Simulation summary

Boltzmann equation in r2SCAN+rVV10 run on CsCl-type potassium chloride finished: average lattice thermal conductivity at room temperature (r2SCAN+rVV10) = 2.59 W/m·K [expt.: KCl (Fm-3m): thermal conductivity = 7 W/(m K) (273 K)]
Boltzmann equation in r2SCAN+rVV10 run on Ba₃TeO₄Br₂ (No. 38) finished: average lattice thermal conductivity at room temperature (r2SCAN+rVV10) = 2.32 W/m·K, lattice thermal conductivity along the least conductive direction at room temperature (BTE, r2SCAN) = 0.81 W/m·K, relative coherence contribution to the lattice thermal conductivity at room temperature (BTE, r2SCAN) = 5 %, average phonon broadening relative to mode frequency at room temperature from the BTE with the r2SCAN functional = 2.0 %, κL anisotropy (max/min) at room temperature from the r²SCAN phonon BTE = 3.86
Boltzmann equation in r2SCAN+rVV10 run on AcCl3 (P63/m) finished: average lattice thermal conductivity at room temperature (r2SCAN+rVV10) = 2.68 W/m·K
Boltzmann equation in r2SCAN+rVV10 run on Na₄CdP₂ (No. 166) finished: average lattice thermal conductivity at room temperature (r2SCAN+rVV10) = 2.49 W/m·K, lattice thermal conductivity along the least conductive direction at room temperature (BTE, r2SCAN) = 2.30 W/m·K, relative coherence contribution to the lattice thermal conductivity at room temperature (BTE, r2SCAN) = 8 %, average phonon broadening relative to mode frequency at room temperature from the BTE with the r2SCAN functional = 3.6 %, κL anisotropy (max/min) at room temperature from the r²SCAN phonon BTE = 1.12